{"compound": "FePd(001)/PtAl(110) interface", "method": "r2SCAN+rVV10", "work of separation [J/m²]": 3.95, "shortest distance across [Å]": 2.43, "contact potential [eV]": -0.367}
{"compound": "SiO2/HfO2 (amorphous, oxide dipole layer with In/Sc = 75/25)", "method": "DFT (r2SCAN)", "remark": "a learned potential made the glass", "threshold shift [V]": -0.128, "added thickness [Å]": 2.32, "energy per cation from its crystalline oxide [eV]": 0.378}
{"compound": "I-42d CuInS2(101) on P-3m1 CaMg2As2(10-11)", "method": "r2SCAN+rVV10 with HSE06 band edges", "valence offset (film less substrate) [eV]": -0.799, "conduction offset (film less substrate) [eV]": -1.45}
{"compound": "Ni3Se2(10-11)/Ca4Bi2O(001)", "method": "r2SCAN+rVV10 with HSE06 band edges", "remark": "this method failed a lab check: a barrier's change between two metals on one substrate", "electron barrier [eV]": 0.979, "hole barrier [eV]": -0.0564}
{"compound": "SrPd2(111)/MoSe2(0001)", "method": "r2SCAN+rVV10 with HSE06 band edges", "remark": "this method failed a lab check: a barrier's change between two metals on one substrate", "electron barrier [eV]": 0.348, "hole barrier [eV]": 1.05}
{"compound": "WS2(0001)/SiC(110) (F-43m) interface, lattice match 3", "method": "r2SCAN+rVV10 with HSE06 band edges", "valence offset (film less substrate) [eV]": 1.30, "conduction offset (film less substrate) [eV]": 0.580}
{"compound": "Immm K2PtS2(011) on I41/a BaMoO4(001)", "method": "r2SCAN+rVV10", "work of separation [J/m²]": 0.607, "shortest distance across [Å]": 2.57, "interface dipole [eV]": -0.893}
{"compound": "Pm-3m RbAu(100) on I4/m Ga2Te5(121), fit 2", "method": "r2SCAN+rVV10 with HSE06 band edges", "valence offset (film less substrate) [eV]": -0.0166, "conduction offset (film less substrate) [eV]": -1.33}
{"compound": "Cu(110)/CdSnAs2(110) interface, lattice match 3", "method": "r2SCAN+rVV10", "shortest distance across [Å]": 2.33, "interface dipole [eV]": -0.243}
{"compound": "LiYF4(101) (scheelite type) with a Ce(001) overlayer", "method": "r2SCAN+rVV10", "spacing [Å]": 1.93}
{"compound": "ZnO/Mg0.25Zn0.75O heterojunction (substrate: Cd0.0625Zn0.9375O(0001))", "method": "HSE06 + SOC", "remark": "this method failed a lab check: barrier for holes", "hole barrier from the first layer into the second [eV]": 0.226}
{"compound": "Ca2Ge(100)/hexagonal BN(0001) interface", "method": "r2SCAN+rVV10", "work of separation [J/m²]": 0.290, "shortest distance across [Å]": 2.99, "interface dipole [eV]": 0.791}
{"compound": "HfS2 monolayer on a Mo(100) electrode", "method": "r2SCAN+rVV10 with HSE06 band edges", "remark": "the sheet didn't stay whole; this method failed a lab check: a barrier's change between two contacts, against spectra", "electron barrier [eV]": 0.429, "hole barrier [eV]": 1.62}
{"compound": "Pm-3m ScPt(110) on Fm-3m TiC(100)", "method": "r2SCAN+rVV10", "work of separation [J/m²]": 2.36, "shortest distance across [Å]": 2.10, "contact potential [eV]": -0.956}
{"compound": "KNdS2(0001)/CaCN2(01-12) interface", "method": "r2SCAN+rVV10 with HSE06 band edges", "remark": "4f levels left out", "valence offset (film less substrate) [eV]": 2.04, "conduction offset (film less substrate) [eV]": 0.258}
{"compound": "NaBr(110)/trigonal SiO2(10-11) interface, lattice match 2", "method": "r2SCAN+rVV10", "shortest distance across [Å]": 2.14}